DFT results

Q: What does r²SCAN+rVV10 with HSE06 band edges give for a film of tetragonal YSi2 (001) on cubic CdS (110) (remark: this method failed a lab check: a barrier's change between two metals on one substrate)?
A: The electron barrier is 0.12 eV and the hole barrier is 1.99 eV.

Q: What does r²SCAN with HSE06 band edges give for NbNi3 on an InAs (001) substrate (remark: this method failed its lab check)?
A: The electron barrier is -0.26 eV and the hole barrier is 0.51 eV.

Q: What does r²SCAN with hybrid band edges give for amorphous Ge0.8Al0.2O1.9 on 4H-SiC (remark: a learned potential made the glass; this method failed a lab check: barrier for electrons)?
A: The electron barrier is 0.109 eV.

Q: What does r²SCAN+rVV10 with HSE06 band edges give for a film of cubic Ta (100) on cubic MgO (100) (remark: this method failed a lab check: a barrier's change between two metals on one substrate)?
A: The electron barrier is 1.90 eV and the hole barrier is 4.80 eV.

Task: estimate the r²SCAN+rVV10 with HSE06 band edges result for Pt3Sn (111) on a scheelite-type CaWO4 (001) substrate.
Answer: electron barrier 1.40 eV

Task: estimate the r²SCAN+rVV10 with HSE06 band edges result for Pnma HfSi(001) on P-1 CaGe2O5(100) (remark: this method failed a lab check: a barrier's change between two metals on one substrate).
Answer: electron barrier 1.04 eV and hole barrier 3.63 eV

Q: What does r²SCAN+rVV10 with HSE06 band edges give for Fm-3m Co2FeAl(111) on Fm-3m K2SnCl6(111) (remark: this method failed a lab check: a barrier's change between two metals on one substrate)?
A: The electron barrier is -0.27 eV and the hole barrier is 3.97 eV.

Experiment gives TiN on Ge a Schottky barrier for electrons of 0.18 eV (n-type, sputtered, annealed at 350 C, 1 nm Ti-Ge-N interlayer) and a Schottky barrier for holes of 0.5 eV (p-type, sputtered, annealed at 350 C, 1 nm Ti-Ge-N interlayer).
Q: What does r²SCAN+rVV10 with HSE06 band edges give for a film of cubic TiN (100) on cubic Ge (100) (remark: this method failed a lab check: a barrier's change between two metals on one substrate)?
A: The electron barrier is 0.90 eV and the hole barrier is -0.23 eV.

Q: What does r²SCAN with hybrid band edges give for the 4H-SiC–Ga0.6Zr0.4O1.7 interface (remark: a learned potential made the glass; this method failed a lab check: barrier for electrons)?
A: The electron barrier is -0.067 eV.

Task: estimate the r²SCAN+rVV10 with HSE06 band edges result for Bi (0001) on an Al2O3 (0001) (corundum type) substrate.
Answer: electron barrier 5.16 eV

Q: What does r²SCAN+rVV10 with HSE06 band edges give for Ti (0001) on a zircon-type YPO4 (100) substrate?
A: The electron barrier is 2.94 eV.

Task: estimate the r²SCAN+rVV10 with HSE06 band edges result for a film of rhombohedral PtTe (0001) on monoclinic HfO2 (10-1) (remark: this method failed a lab check: a barrier's change between two metals on one substrate).
Answer: electron barrier 3.22 eV and hole barrier 2.45 eV